Simulation summary

At the AM05 level, Ru4NiPdAl4 in Amm2 (remark: doubtful: the cell and its end members may not have kept one structure) shows an enthalpy of mixing ΔH_mix from the I4mm end members Ru2NiAl2 and Ru2PdAl2 of 18.08 meV/atom.